ordered In0.4Al0.6As0.2Sb0.8 [R3m, no. 160] was studied in r²SCAN, where its ΔH_f equals -0.3 eV atom⁻¹.
Within r²SCAN+rVV10, Ge3Se2S [Amm2, no. 38] (+1.6% biaxial strain in the (001) plane, other dimensions held) is found to have a mean distance to the closest neighbouring atom of 2.509 Å, a shortest Se nearest-neighbour distance of 2.518 Å and a maximum distance from Se to its first-shell neighbors of 2.768 Å.
Within GGA-PBEsol, LaZnSi [P-6m2, no. 187] is found to have a N(E) within ~0.2 eV of E_F of 0.890 states/eV per atom, an average band velocity magnitude at E_F of 2.851 10⁵ m/s, a G_VRH of 60.96 GPa, a Young's modulus (Voigt–Reuss–Hill average) of 146.3 GPa, an elastic stiffness c11 of 176.3 GPa and an elastic stiffness c12 of 43.73 GPa.
Within GGA-PBEsol, ordered In0.25Al0.75As0.5P0.5 [P3m1, no. 156] is found to have a V/N of 23 Å^3/atom.
Cs2AgRhCl6 [Fm-3m, no. 225] was studied in PET-OMAD-S (machine-learned potential), where its V/N equals 25 Å^3/atom.
HfSn3S6Se2 [P3m1, no. 156] (-1.5% biaxial strain in the (10-10) plane) was studied in HSE06+D3, where its calculated bandgap equals 1.0 eV.
Within AM05, Pb2CdSnTe4 [Cmmm, no. 65] (remark: doubtful: it includes the strain energy of another functional's geometry) is found to have a ΔH_f of -0.3 eV atom⁻¹.
BaBiN3 [Pm-3m, no. 221] (on the lattice of BaBiO3) was studied in MACE-MPA-0 (machine-learned potential), where its G_VRH equals 40.57 GPa, its Young's modulus (Voigt–Reuss–Hill average) equals 104.0 GPa, its elastic stiffness c11 equals 174.5 GPa, its elastic stiffness c12 equals 32.18 GPa, its elastic stiffness c44 equals 27.33 GPa and its VRH Poisson's ratio equals 0.282.
AgMnS2 [P6_3/mmc, no. 194] (on the lattice of AgNiS2) was studied in v2-sregTM, where its spin polarization near the Fermi level equals -83.65 % and its maximum spin magnetic moment on a single atom equals 1.995 μB.
Within GGA-PBEsol, TiCu2Al5 [I4/mmm, no. 139] is found to have a V/N of 14 Å^3/atom.
Within GGA-PBEsol, SrBiFeSnO6 [R3] (on the lattice of SrBiFeTiO6) is found to have a G_VRH of 65.94 GPa, a Young's modulus (Voigt–Reuss–Hill average) of 176.1 GPa, an elastic stiffness c11 of 294.6 GPa, an elastic stiffness c12 of 177.2 GPa, an elastic stiffness c13 of 116.5 GPa and an elastic stiffness c33 of 230.2 GPa.
ordered MoReS0.5Se3.5 [Cm, no. 8] (+0.8% uniaxial strain along [001]) was studied in r²SCAN+D3(BJ), where its N(E) within ~0.4 eV of E_F equals 0.177 states/eV per atom, its E_strained − E_unstrained equals 0.561 meV per atom and its σ_uniaxial (tensile > 0) equals 1.131 GPa.